First-principles data

Task: estimate the hybrid DFT (HSE06) result for Ru_i in m-HfO2 (charge +1, spin 1/2, about Ci symmetry, nucleus: Ru with 4 O at 2.06 to 2.07 Å and 2 Hf at 2.52 Å, part of the defect and with the most spin) (remark: not checked against measurements).
Answer: quadrupolar coupling constant of ruthenium-101 197 MHz and nuclear quadrupole coupling asymmetry η 0.44

Q: What does r²SCAN on HSE06 geometries give for Ru_Zn in ZnO (charge +3, spin 1/2, about Cs symmetry, nucleus: Ru with 5 O at 1.77 to 2.08 Å, part of the defect and with the most spin) (remark: not checked against measurements)?
A: The quadrupolar coupling constant of ruthenium-101 is -253 MHz.